compound & symmetry & case & functional & remark & result \\
\hline
BaGaLiP$_2$ (1 1 0) surface & C2/m & slab thickness = 7.6 Å & vdW-DF-C09 & - & electron affinity (EA) 2.81 eV \\
Cu$_4$Mg$_3$Zr & R-3m & - & r2SCAN & - & N(E) within ~0.4 eV of E$_F$ 0.417 states/eV per atom \\
CuSiO3 & Pmma & As substituting for O (2-fold site), 1 in 24 & r2SCAN+D3(BJ) & not the ground state & lattice constant a 8.495 Å; b-axis length 2.877 Å; unit-cell parameter c 4.915 Å; average nearest-neighbor distance at the 2-coordinate dopant site 2.249 Å; change in average atomic volume 6.824 % \\
SrZnSi & P-6m2 & - & HSE06 & - & N(E) within ~0.4 eV of E$_F$ 0.242 states/eV per atom \\
AlGa$_4$Sb$_5$ (1 0 0) surface & I-4m2 & slab thickness = 4.3 Å & PBEsol & - & surface energy per unit area 0.49 J/m2 \\
Ru$_{15}$Si$_{16}$Zn & Fm-3m & - & WC & - & N(E) within ~0.4 eV of E$_F$ 0.226 states/eV per atom \\
Pt$_2$Si$_3$ & P6$_3$/mmc & $\mathrm{Pb_{Pt}}$ defect, 25% Pb doping & HSE06 & - & N(E) within ~0.4 eV of E$_F$ 0.234 states/eV per atom \\
InSn$_3$Ti$_{12}$ & Pmmm & neutral $\mathrm{v_{Ti}}$ defect (site 4 of 5), 32-atom cell, chemical potentials of the pure elements & r2SCAN+SOC & - & defect formation energy 1.76 eV \\
Co$_3$Mn$_4$Rh (1 0 0) surface & I4/mmm & slab thickness = 10.1 Å & r2SCAN+rVV10 & - & net spin moment 2.38 μB per atom \\
Au7Cu2 & P-31m & Pt substituting for Au (next to 6 Au and 6 Cu), 1 in 21 & WC & doubtful & N(E) within ~0.4 eV of E$_F$ 0.236 states/eV per atom \\
K3Ta2NbO9 & Cmmm & neutral K vacancy (site 1 of 2), 30-atom cell & HSE06 & - & computed largest E$_g$ near the Fermi energy 3.240 eV; computed occupied-unoccupied gap 0.000 eV \\
FeO$_6$Ra$_2$Ta & Fm-3m & $\mathrm{Cl_{O}}$ defect, 1-in-24 replacement & HSE06 & not the ground state; doubtful: the run may have ended in a false, metastable or unconverged electronic or spin state & computed largest E$_g$ near the Fermi energy 2.369 eV; computed occupied-unoccupied gap 0.000 eV; maximum atom-resolved spin moment 4.112 Bohr magnetons \\
CaLa$_3$Pt$_2$ & Pmc2$_1$ & neutral $\mathrm{v_{La}}$ defect (site 1 of 3), 24-atom cell, chemical potentials of the pure elements & MACE-MPA-0 (machine-learned potential) & - & defect formation energy 1.49 eV \\
Co$_5$NbTi$_4$ & P4/mmm & - & PET-OMat-S (machine-learned potential) & - & bulk modulus B 159 GPa \\
Ga2Te5 & Cmc21 & sheet, 1 layer & rev-vdW-DF2 & - & electron affinity (EA) 4.19 eV \\
CrPd$_{12}$Sn$_3$ & P4/mmm & $\mathrm{Zn_{Sn}}$ defect (site 1 of 2), 1-in-6 replacement & SevenNet-0 (machine-learned potential) & - & substitution energy 0.58 eV \\